DFT results

## Fe3Co (Cmmm), +0.8% uniaxial strain along [100]
MEAM (force field) results
strain energy: 0.230 meV per atom
uniaxial stress σ (positive in tension): 0.812 GPa